With r²SCAN+rVV10, we obtain for ordered Al0.5In0.5 [P4/mmm, tetragonal] an electronic DOS in a window of about ±0.4 eV centered on the Fermi energy of 0.397 states/eV per atom.
Calculations on the CsCl-type cesium iodide (110) surface [Pm-3m, cubic] (19.1 Å thick film) with rSCAN yield an ionization energy of 5.2 eV. When CsI (Pm-3m) is measured, the ionisation energy is 6.45 eV (photoelectric threshold).
Calculations on an ultrathin sheet of WMoS2Te2 [Cm, monoclinic] (1L) with PBE0@PBE yield a computed E_g^dir of 2.603 eV.
With rev-vdW-DF2, we obtain for a Lu-on-Zr substitution (Lu_Zr) in HfZrTiSe6 [P3m1, trigonal] (substitution level 1/4) (remark: doubtful: it includes the strain energy of another functional's geometry) a substitution energy of 0.1 eV.
Calculations on an As-on-Se substitution (As_Se) (site 2 of 3) in TaMoSSe3 [P3m1, trigonal] (substitution level 1/12) with optB88-vdW yield an electronic DOS in a window of about ±0.4 eV centered on the Fermi energy of 0.482 states/eV per atom.
Calculations on Li4AsP3Se8 [Cm] with PET-OMat-S (machine-learned potential) yield a cell volume per atom of 22 Å³ per atom.
With GGA-PBE, we obtain for the MnFeNi2 (100) surface [I-4m2, tetragonal] (3.6 Å thick film) a workfunction of 4.1 eV.
Calculations on ordered Ge0.75Si0.25 [Cm, monoclinic] with PET-OMat-S (machine-learned potential) yield a cell volume per atom of 23 Å³ per atom.
Calculations on Au9HgSn2 [C2, monoclinic] with GGA-PBE yield a shortest nearest-neighbor distance of 2.906 Å.
With GGA-PBEsol, we obtain for the (100) surface of Ru3Pt [Imm2] (8.1 Å film) a ⟨d_NN⟩ of 2.577 Å, a film thickness (nucleus to nucleus) of 6.805 Å and a shortest nearest-neighbor distance of 2.541 Å.
With PBE+D3(BJ), we obtain for Ta2W2Se7Te [Cm, monoclinic] a formation energy of -0.6 eV per atom.
With GGA-PBEsol, we obtain for the ZnSiAsSb (11-20) surface [R3m, rhombohedral] (4.1 Å thick film) an electron affinity of 4.3 eV.